Computed values

4H-SiC (space group P6₃mc, hexagonal), point defect Mg(Si), in its lowest form at each charge by r2SCAN (remark: not checked against measurements) => trace of the relaxation volume tensor for q = -2, EF at the VBM 8.0 Å^3, relaxation volume of the defect with charge -2, electron chemical potential at the CBM 7.2 Å^3, slope of defect formation energy vs. (001) biaxial tensile strain, charge state -2, Fermi level at VBM -156 meV/%, ∂E_form/∂ε for [100] uniaxial loading with free lateral relaxation, tensile strain positive, charge -2, Fermi energy at the VBM -62 meV/%
sapphire (Al₂O₃), point defect Mg(Al), in its lowest form at each charge by HSE06 (remark: not checked against measurements) => trace of the relaxation volume tensor for q = -1, EF at the VBM 4.6 Å^3, relaxation volume of the defect with charge -1, electron chemical potential at the CBM -3.6 Å^3, slope of defect formation energy vs. (001) biaxial tensile strain, charge state -1, Fermi level at VBM -209 meV/%, ∂E_form/∂ε for [100] uniaxial loading with free lateral relaxation, tensile strain positive, charge -1, Fermi energy at the VBM -73 meV/%
monoclinic HfO2 (space group P21/c), C on O's site next to interstitial Li, in its lowest form at each charge by DD-r2SCAN (remark: not checked against measurements) => trace of the relaxation volume tensor for q = -1, EF at the VBM 11.2 Å^3, relaxation volume of the defect with charge -1, electron chemical potential at the CBM 10.0 Å^3, slope of defect formation energy vs. (001) biaxial tensile strain, charge state -1, Fermi level at VBM -159 meV/%, ∂E_form/∂ε for [100] uniaxial loading with free lateral relaxation, tensile strain positive, charge -1, Fermi energy at the VBM -150 meV/%
diamond cubic Si (space group Fd-3m), B on Si's site next to In on Si's site, in its lowest form at each charge by DD-r2SCAN => trace of the relaxation volume tensor for q = -1, EF at the VBM -4.8 Å^3, relaxation volume of the defect with charge -1, electron chemical potential at the CBM -2.0 Å^3, slope of defect formation energy vs. (001) biaxial tensile strain, charge state -1, Fermi level at VBM 37 meV/%, rate of change of the formation energy with uniaxial-stress tensile strain along [110], q = -1, Fermi energy at the valence band edge, lowest value over orientations 1 meV/%, upper limit over orientations of the formation energy vs. tensile strain slope, uniaxial stress along [110], charge -1, Fermi energy at the valence band edge 34 meV/%
HfZrO4 (space group Pc), W on Hf's site next to interstitial H, an ordered alloy, in its lowest form at each charge by HSE06 (remark: not checked against measurements) => trace of the relaxation volume tensor for q = +1, EF at the VBM -0.8 Å^3, relaxation volume of the defect with charge +1, electron chemical potential at the CBM 0.9 Å^3
ZnGaInO₄ (space group P2/m, monoclinic), nearest-neighbor W(In)–Oᵢ pair, with its cations ordered, in its lowest form at each charge by HSE06 (remark: not checked against measurements) => trace of the relaxation volume tensor for q = +3, EF at the VBM 16.4 Å^3, relaxation volume of the defect with charge +3, electron chemical potential at the CBM 27.5 Å^3, slope of defect formation energy vs. (001) biaxial tensile strain, charge state +3, Fermi level at VBM 230 meV/%, ∂E_form/∂ε for [100] uniaxial loading with free lateral relaxation, tensile strain positive, charge +3, Fermi energy at the VBM 0 meV/%
zinc-blende InP (space group F4̄3m, cubic), nearest-neighbor N(P)–Va(In) pair, in its lowest form at each charge by r2SCAN => trace of the relaxation volume tensor for q = -3, EF at the VBM -33.3 Å^3, relaxation volume of the defect with charge -3, electron chemical potential at the CBM -74.3 Å^3, slope of defect formation energy vs. (001) biaxial tensile strain, charge state -3, Fermi level at VBM 129 meV/%, rate of change of the formation energy with uniaxial-stress tensile strain along [110], q = -3, Fermi energy at the valence band edge, lowest value over orientations 46 meV/%, upper limit over orientations of the formation energy vs. tensile strain slope, uniaxial stress along [110], charge -3, Fermi energy at the valence band edge 82 meV/%
Hf2Si (space group I4/mcm), interstitial Hf by r2SCAN (remark: another form has nearly the same energy) => point-defect relaxation volume from a 192-site supercell calculation 26.5 Å^3, minimum interatomic distance between the defect atom and Hf 2.42 Å
beta-Si₃N₄, point defect Ge(N), in its lowest form at each charge by DD-r2SCAN (remark: not checked against measurements) => trace of the relaxation volume tensor for q = +1, EF at the VBM 16.2 Å^3, relaxation volume of the defect with charge +1, electron chemical potential at the CBM 18.5 Å^3, slope of defect formation energy vs. (001) biaxial tensile strain, charge state +1, Fermi level at VBM -727 meV/%, ∂E_form/∂ε for [100] uniaxial loading with free lateral relaxation, tensile strain positive, charge +1, Fermi energy at the VBM -209 meV/%
wurtzite GaN, point defect Tiᵢ, in the lowest form on its migration path by r2SCAN (remark: not checked against measurements) => trace of the relaxation volume tensor for q = +3, EF at the VBM 17.3 Å^3, relaxation volume of the defect with charge +3, electron chemical potential at the CBM 34.4 Å^3
α-quartz SiO₂ (space group P3₂21, trigonal), nearest-neighbor N(O)–Cuᵢ pair, in its lowest form at each charge by r2SCAN (remark: not checked against measurements) => trace of the relaxation volume tensor for q = +1, EF at the VBM 13.6 Å^3, relaxation volume of the defect with charge +1, electron chemical potential at the CBM 28.5 Å^3
wurtzite AlN, point defect Sc(Al), in its lowest form at each charge by DD-r2SCAN (remark: not checked against measurements) => defect relaxation volume for q = 0 7.1 Å^3, slope of the defect formation energy versus biaxial strain in the (001) plane (tensile positive) for charge state 0 -191 meV/%, dE_f/dε (uniaxial stress ∥ [100], tensile ε > 0, q = 0) -68 meV/%